First-principles data

the reaction Ir(EtCp)(CO)2* → Ir(EtCp)(CO)* + CO* on Ir(111) precovered with 5.6 NH per nm² (1.61 nm² cell) was studied in r2SCAN+rVV10//rev-vdW-DF2 (remark: the same calculation in rev-vdW-DF2 missed its lab check on clean surfaces' barriers; the layer has a lower arrangement that the search missed; the barrier may be too high, as the path starts above the reactants' lowest state; the layer rearranges into a higher form than its reference, and a lower one may exist; the search may have missed a lower arrangement of the layer; it binds differently on the clean surface), where its change in transition-state energy from the clean surface, with both energies relative to the gas equals 1.93 eV. Within RPBE//rev-vdW-DF2, the reaction AlH3(N(CH3)3)* → AlH3* + N(CH3)3* on Rh(111) precovered with 1.9 acac per nm² (1.57 nm² cell, acac: acetylacetonate) (remark: the barrier may be too high, as the path starts above the reactants' lowest state; the clean surface was searched harder than the layer; only an estimate, as no saddle converged; the clean surface's cell may differ in width) is found to have a change in transition-state energy from the clean surface, with both energies relative to the gas of 1.67 eV. the reaction Ru(PhEt)(chd)* + O* → Ru(cyclo[C(CH2CH2)CHCHCHCHCH])(chd)* + OH* on Ru(10-15) precovered with 5.9 O per nm² (1.69 nm² cell, PhEt: ethylbenzene, chd: 1,3-cyclohexadiene) was studied in RPBE//rev-vdW-DF2 (remark: the barrier may be far too high, as the path may not begin at the reactant's lowest pose; the layer rearranges into a higher form than its reference, and a lower one may exist; the search may have missed a lower arrangement of the layer; the clean surface was searched harder than the layer; the clean surface's cell may differ in width), where its change in transition-state energy from the clean surface, with both energies relative to the gas equals 4.02 eV. CH3CH2I* → CH2CH2I* + H* on ethylbenzene-precovered Mo(110) (1.7 molecules/nm²) (1.75 nm² cell, PhEt: ethylbenzene) was studied in RPBE//rev-vdW-DF2 (remark: the layer rearranges into a higher form than its reference, and a lower one may exist; the search may have missed a lower arrangement of the layer; the clean surface's value is doubtful; the saddle is mainly another motion than the bond's breaking; a reactant or product has no intact minimum; the clean surface's cell may differ in width; further bonds break past the saddle), where its change in transition-state energy from the clean surface, with both energies relative to the gas equals 0.75 eV.